Calculated properties

Within r2SCAN meta-GGA, Y2Al3B3N8 [Pm, monoclinic] (on the lattice of In2Al3B3N8) is found to have a me* of 1.36 mₑ.
Within EAM (force field), δ-Ni2Al3 (remark: without LO-TO splitting) is found to have a top zone-centre optical mode of 315 cm-1.
ordered Ga0.75Al0.25As [Pm, monoclinic] (+2% biaxial strain in the (001) plane) was studied in GGA-PBEsol, where its average in-plane normal stress (+ tensile, − compressive) equals 3.031 GPa.
Within GFN1-xTB (tight binding), ordered Sn0.25Si0.75 [P-3m1, trigonal] is found to have a volume per atom of 24.1 Å3/atom.
Pt3Pd4NiSi8 [Pm, monoclinic] (-1.5% uniaxial strain along [100]) was studied in WC, where its density of states within about 0.4 eV of the Fermi energy equals 0.257 states/eV per atom.
Within DFT-LDA, NaY2FeO6 [R-3, rhombohedral] (+3% uniaxial strain along [0001]) is found to have a net magnetization of 0.30 μ_B/atom.
CrSi2 [P6422] (-1.2% uniaxial strain along [0001]) was studied in GGA-PBEsol, where its hole conductivity effective mass (directional harmonic mean) equals 1.050 mₑ, its energy relative to the unstrained structure equals 2.094 meV per atom and its uniaxial stress σ (positive in tension) equals -4.885 GPa. Experiment gives unstrained CrSi2 (C40, P6222) a hole mass of 5 m_e (density-of-states, approximate).
Within GGA-PBE, TaAl [Cmmm] is found to have a bulk modulus of 157 GPa.